Calculated properties

Q: What does DFT-LDA give for intermetallic Y2AgCd (space group P4/mmm, No. 123) ((001) biaxial strain, ε = +3.6%)?
A: The density of states within about 0.2 eV of the Fermi energy is 0.978 states/eV per atom and the ⟨vF⟩ is 3.003 10⁵ m/s.

Task: estimate the WC result for intermetallic Cr2Mn3Al (space group P4/mmm, No. 123).
Answer: density of states within about 0.2 eV of the Fermi energy 0.698 states/eV per atom

Task: estimate the HSE06 hybrid DFT result for A15 V3Pd (space group Pm-3n, No. 223) (sheared by +3.38% between the [001] and [110] axes).
Answer: density of states within about 0.2 eV of the Fermi energy 1.118 states/eV per atom, total energy per atom referenced to zero strain 3.701 meV atom⁻¹ and shear stress τ 2.598 GPa

Task: estimate the HSE06 hybrid DFT result for intermetallic AgCuZn4 (space group C2/m, No. 12).
Answer: density of states within about 0.2 eV of the Fermi energy 0.170 states/eV per atom

Q: What does r2SCAN+D3(BJ) give for Si3Se4 (space group C2/m, No. 12)?
A: The density of states within about 0.2 eV of the Fermi energy is 0.294 states/eV per atom.

Task: estimate the AM05 result for intermetallic Au5Cu3 (space group I4mm, No. 107) (at 2 GPa).
Answer: density of states within about 0.2 eV of the Fermi energy 0.262 states/eV per atom

Task: estimate the GGA-PBEsol result for NdNiAl2 (space group Cmcm) (+2% uniaxial strain along [001], other dimensions held).
Answer: density of states within about 0.2 eV of the Fermi energy 1.706 states/eV per atom, DOS spin polarization near EF 66.10 %, max. atomic spin moment ms 3.123 Bohr magnetons and uniaxial stress (+ tensile, − compressive) 2.332 GPa

Q: What does HISS give for CrB-type manganese monoboride ((001) biaxial strain, ε = +2%)?
A: The density of states within about 0.2 eV of the Fermi energy is 0.240 states/eV per atom, the DOS spin polarization near EF is -22.77 % and the max. atomic spin moment ms is 2.990 Bohr magnetons.

Task: estimate the DFT-LDA result for PtNi3Ge2 (space group P4mm).
Answer: density of states within about 0.2 eV of the Fermi energy 0.220 states/eV per atom

Task: estimate the GGA-PBEsol result for Fe3SnCd2 (space group P4/mmm).
Answer: density of states within about 0.2 eV of the Fermi energy 1.173 states/eV per atom, DOS spin polarization near EF -64.17 %, max. atomic spin moment ms 2.646 Bohr magnetons and element-resolved orbital moment for the most magnetic element 0.098 Bohr magnetons

Task: estimate the vdW-DF-cx result for RhPd8 (space group I4/mmm).
Answer: density of states within about 0.2 eV of the Fermi energy 2.222 states/eV per atom

Task: estimate the r2SCAN+SOC result for SrMgAg2In2 (space group P-3m1) (+1% biaxial strain in the (0001) plane, other dimensions held).
Answer: density of states within about 0.2 eV of the Fermi energy 0.398 states/eV per atom and mean in-plane normal stress in the tension-positive convention 1.472 GPa

Q: What does AM05 give for CrAuPd6 (space group P4/mmm) (remark: not the ground state)?
A: The density of states within about 0.2 eV of the Fermi energy is 1.450 states/eV per atom, the DOS spin polarization near EF is 40.27 % and the max. atomic spin moment ms is 2.598 Bohr magnetons.

Task: estimate the GGA-PBEsol result for intermetallic MnFe3Co3Pt (space group P4mm, No. 99) ((001) biaxial strain, ε = -2%) (remark: not the ground state).
Answer: density of states within about 0.2 eV of the Fermi energy 1.157 states/eV per atom, DOS spin polarization near EF 7.27 %, max. atomic spin moment ms 2.879 Bohr magnetons, element-resolved orbital moment for the most magnetic element 0.095 Bohr magnetons, total energy per atom referenced to zero strain 8.073 meV atom⁻¹ and mean in-plane normal stress in the tension-positive convention -5.849 GPa

Task: estimate the WC result for hafnium gallium carbide (Hf2GaC) (space group R3m, No. 160) (at 6 GPa) (remark: doubtful: the average over energy may be far from the value at the Fermi level itself, and can even change the other way).
Answer: density of states within about 0.2 eV of the Fermi energy 0.280 states/eV per atom

Task: estimate the MGGAC result for mercury indium arsenide (HgInAs) (space group C2/m, No. 12) (uniaxial [001] strain of +2.4%, laterally clamped).
Answer: density of states within about 0.2 eV of the Fermi energy 0.319 states/eV per atom